SiO2-covered Si(110), O atom (bonded to 2 Si at 1.62 to 1.64 Å with an angle of 135°; 3.7 Å from the defect's centre; 0.2 Å into the amorphous SiO2 from the interface) at interstitial H (charge +1; 1.7 Å into the Si from the interface) in a stack | r2SCAN ΔSCF on HSE06 geometries (remark: atoms' shifts narrowly missed their lab check; one small model of the interface) | O 1s core-level shift relative to the same atom in the defect-free structure 0.59 eV